## CsGdO<sub>2</sub> [P6<sub>3</sub>/mmc], +1.5% biaxial strain in the (0001) plane
DFT-PBEsol results
strain normal to the (0001) plane: -0.770 %

## ordered GeS<sub>0.5</sub>Te<sub>0.5</sub> [R3m], -0.75% biaxial strain in the (0001) plane
DFT-PBEsol results
strain normal to the (0001) plane: 0.784 %

## Mo<sub>3</sub>Ru<sub>3</sub>Ga<sub>2</sub> [R3m], +1% biaxial strain in the (0001) plane
DFT-r2SCAN results
strain normal to the (0001) plane: -0.860 %

## Sn<sub>3</sub>Pt<sub>2</sub>Se<sub>10</sub> [P-3m1], -2% biaxial strain in the (0001) plane
r2SCAN+D3(BJ) results
strain normal to the (0001) plane: 2.682 %

## ordered PtS<sub>0.6</sub>Se<sub>1.2</sub>Te<sub>0.2</sub> [P3m1], +2.25% biaxial strain in the (0001) plane
r2SCAN+D3(BJ) results
strain normal to the (0001) plane: -4.580 %

## SnTe2 [P63mc], -2% biaxial strain in the (0001) plane
r2SCAN+rVV10 results
strain normal to the (0001) plane: 4.138 %

## Mg<sub>2</sub>Y<sub>3</sub>Sn [P-3m1], -1.2% biaxial strain in the (0001) plane
DFT-r2SCAN results
strain normal to the (0001) plane: 0.357 %

## Ge<sub>2</sub>Ga<sub>2</sub>Te<sub>5</sub> [P-3m1], +1% biaxial strain in the (0001) plane
r2SCAN+rVV10 results
strain normal to the (0001) plane: -0.969 %

## MgHg3S2Se2 [R3m], -1% biaxial strain in the (0001) plane
DFT-r2SCAN results
strain normal to the (0001) plane: 0.930 %

## B<sub>5</sub>PAs<sub>3</sub>Sb [R3m], +0.5% biaxial strain in the (0001) plane
DFT-r2SCAN results
strain normal to the (0001) plane: -0.110 %

## ZnGaAsS [R3m], -1.6% biaxial strain in the (0001) plane
DFT-HSE06 results
strain normal to the (0001) plane: 0.816 %

## Sc<sub>2</sub>SeTe<sub>2</sub> [R3m], -1.2% biaxial strain in the (0001) plane
r2SCAN+rVV10 results
strain normal to the (0001) plane: 0.691 %

## SrB<sub>2</sub>PtO<sub>6</sub> [R-3], -2.4% biaxial strain in the (0001) plane
DFT-HSE06 results
strain normal to the (0001) plane: 3.119 %

## ordered Hf<sub>0.25</sub>Zr<sub>0.75</sub>S<sub>0.25</sub>Te<sub>1.75</sub> [P3m1], +1.6% biaxial strain in the (0001) plane
r2SCAN+D3(BJ) results
strain normal to the (0001) plane: -0.865 %

## ordered Ta<sub>0.5</sub>Nb<sub>0.5</sub>Mo<sub>6</sub> [R-3], +1.5% biaxial strain in the (0001) plane
DFT-r2SCAN results
strain normal to the (0001) plane: -1.436 %

## Ba<sub>5</sub>Ga<sub>5</sub>Sn [P-6m2], +1.2% biaxial strain in the (0001) plane
DFT-r2SCAN results
strain normal to the (0001) plane: -0.636 %

## Ga<sub>3</sub>AlBSb<sub>5</sub> [R3m], +3% biaxial strain in the (0001) plane
DFT-r2SCAN results
strain normal to the (0001) plane: -1.261 %

## HfPd4Al3 [R-3m], -1% biaxial strain in the (0001) plane
DFT-r2SCAN results
strain normal to the (0001) plane: 1.275 %

## W<sub>2</sub>MoVTe<sub>8</sub> [P3m1], +1.5% biaxial strain in the (0001) plane
r2SCAN+rVV10 results
strain normal to the (0001) plane: -0.836 %

## C40 tantalum disilicide [P6<sub>4</sub>22], -1.5% biaxial strain in the (0001) plane
DFT-r2SCAN results
strain normal to the (0001) plane: 0.545 %

## HfPt<sub>2</sub>S<sub>2</sub>Se<sub>4</sub> [P3m1], -0.8% biaxial strain in the (0001) plane
HSE06+D3 results
strain normal to the (0001) plane: 1.141 %

## Hf<sub>3</sub>S<sub>4</sub>SeTe [P3m1], -0.8% biaxial strain in the (0001) plane
r2SCAN+D3(BJ) results
strain normal to the (0001) plane: 0.407 %

## Fe<sub>7</sub>Ni<sub>2</sub> [P-3m1], +2.4% biaxial strain in the (0001) plane
DFT-PBEsol results
strain normal to the (0001) plane: -1.269 %

## ordered SnS<sub>1.2</sub>Te<sub>0.8</sub> [P3m1], -0.8% biaxial strain in the (0001) plane
r2SCAN+D3(BJ) results
strain normal to the (0001) plane: 0.811 %